crystal & space group & system & theory & remark & result & experiment \\
\hline
SrGa4O7 & C2/c & - & DD-r2SCANH & - & calculated largest energy gap near the Fermi level 5.848 eV; calculated gap between the highest occupied and lowest unoccupied levels 5.848 eV & - \\
HfZrSn & P-62m & - & PBEsol & without LO-TO splitting & maximum zone-center phonon frequency (no LO-TO splitting) 222 1/cm & - \\
MgZnSe2 & Pmn21 & point defect Al_Zn, with 25% aluminum & LDA & - & calculated largest energy gap near the Fermi level 1.508 eV; calculated gap between the highest occupied and lowest unoccupied levels 0.000 eV & - \\
Y3ScBiTe3 & Amm2 & - & PBEsol & - & polycrystalline longitudinal elastic wave velocity vl 3.968 km s⁻¹; aggregate shear-wave velocity VS 2.102 km s⁻¹; ΘD (elastic) 231.1 K & - \\
(100) ZrPt8 surface & I4/mmm & 8.4 Å thin film & HSE06 & - & work function Φ 5.30 eV & - \\
Mo3S2SeTe3 & Cm & sheet, 2 layers & rVV10 & doubtful & electron affinity χ 4.78 eV & - \\
CuTa2O6 (copper(II) tantalate) & P-1 & (100) surface, 3.6 Å thin film & PBEsol+DMFT & not the ground state & long-time d-shell moment in the paramagnet (maximum over sites) 0.852 μ_B; largest unscreened (instantaneous) d-shell local moment 0.941 μ_B & - \\
fergusonite yttrium niobate & - & point defect Pb_Y, substitution level 1/4 & r2SCAN & - & unit cell dimension a 7.079 angstrom; b 11.07 angstrom; cell length c 5.096 angstrom; mean dopant–neighbour distance over the 8 closest atoms 2.427 angstrom; change in average atomic volume 1.555 % & - \\
NbCoP & Pnma & - & HSE06 & - & D(E) averaged from about 0.4 eV below to about 0.4 eV above EF 0.494 states/eV per atom & - \\
CdGePAs & Cc & point defect S_P, substitution level 1/8 & r2SCAN & - & substitution energy 0.23 eV & - \\
NbTeSeI2 & C2/m & 2D form, 2-layer & HSE06+D3 & - & mean NN distance 2.692 angstrom; height difference Δz between the highest and lowest atoms 12.12 angstrom; average interlayer spacing 7.342 angstrom & - \\
W3GeSi5 & Fmm2 & neutral Ge-on-W antisite (next to 3 Ge and 7 Si), 27-atom cell, from the pure elements & vdW-DF2 & doubtful: it includes the strain energy of another functional's geometry & ΔEf 5.04 eV & - \\
AgAlO2 (silver aluminate) & I-42d & - & PBEsol & - & compression modulus 127 GPa & - \\
(10-11) hcp silver surface & P63/mmc & 4.4 Å thin film & r2SCAN & - & surface energy σ 0.97 J/m2 & Ag (Fm-3m): mean surface energy 1.14 J/m² \\
PtNi2CuAl4 & P4mm & - & MACE-MPA-0 (machine-learned potential) & without LO-TO splitting & maximum zone-center phonon frequency (no LO-TO splitting) 338 1/cm & - \\
HfCuSi2 & - & film, in (100) orientation,, thickness ~7 Å, Ag replacing the outermost Cu atoms & PBEsol & - & mean NN distance 2.555 angstrom; height difference Δz between the highest and lowest atoms 6.077 angstrom; distance from a substituted site to the nearest host atom in the film 2.573 angstrom & - \\
KRhSeS & C2/m & - & HSE06 & - & mass density 4.895 g/cm³; mean NN distance 2.623 angstrom; unit cell dimension a 15.64 angstrom; b 3.728 angstrom; cell length c 6.449 angstrom; lattice parameter β (conventional cell) 114.0 ° & - \\
Sc2Zn2O5 & P-3m1 & neutral point defect V_Zn, supercell of 36 atoms & r2SCAN & - & net magnetic moment of the simulation cell (spin only) 2 μ_B; largest local spin magnetic moment μ_spin 0.270 μ_B & - \\
Pb3SnSSe3 & Amm2 & neutral S-on-Sn antisite, 32-atom cell, from the pure elements & HSE06 & doubtful: it includes the strain energy of another functional's geometry & ΔEf 2.10 eV & - \\
Pt4S4SeTe3 & Cm & As substituting for S (site 1 of 3), 1 in 12 & PBEsol & - & substitution energy -0.01 eV & - \\
Ti2Mo8Ge3Si3 & P1 & neutral point defect V_Si (site 2 of 2), supercell of 32 atoms & HSE12s & - & D(E) averaged from about 0.4 eV below to about 0.4 eV above EF 0.416 states/eV per atom & - \\
CaMg3 & P63/mmc & (10-11) surface, 3.9 Å film & PBEsol & doubtful & D(E) averaged from about 0.2 eV below to about 0.2 eV above EF 0.798 states/eV per atom & - \\
HfGe3O8 & P2/m & neutral point defect V_O (site 1 of 4), relative to the pure elements, supercell of 48 atoms & MACE-MPA-0 (machine-learned potential) & doubtful & ΔEf 3.85 eV & - \\
ScRh2NiB & P4/mmm & Co substituting for Rh, 1 in 12 & PBEsol & - & D(E) averaged from about 0.4 eV below to about 0.4 eV above EF 0.196 states/eV per atom & - \\
CaZn3F8 & Cm & - & HSE06 & - & calculated largest energy gap near the Fermi level 6.346 eV; calculated gap between the highest occupied and lowest unoccupied levels 6.346 eV & - \\
Cs4CuBr3 & Cmmm & - & r2SCAN & - & compression modulus 10 GPa & - \\
Sn2PbP2Se6 & P-3 & - & PBEsol & - & ΘD (elastic) 151.2 K & - \\
(110) WCr3 surface & Fm-3m & 4.1 Å thin film & PBEsol+DMFT & - & calculated bandgap energy 0.00 eV & - \\
MgAg6Al & P-6m2 & neutral point defect V_Ag (site 2 of 2), supercell of 24 atoms & r2SCAN+rVV10 & doubtful & D(E) averaged from about 0.4 eV below to about 0.4 eV above EF 0.309 states/eV per atom & - \\
Ta8Nb2C5 & P-1 & point defect Mn_Ta (site 1 of 4), substitution level 1/16 & PBEsol & - & D(E) averaged from about 0.4 eV below to about 0.4 eV above EF 0.373 states/eV per atom; spin polarisation near the Fermi level 2.88 %; net magnetic moment of the simulation cell (spin only) 1.448 μ_B; largest local spin magnetic moment μ_spin 1.623 μ_B & - \\
CeP2 & P21/c & (010) surface, 6.2 Å film & PBEsol+SOC & - & work function Φ 3.41 eV & - \\
Ta2NbW2Mo2 & Amm2 & - & r2SCAN & - & E_f -0.06 eV atom⁻¹ & - \\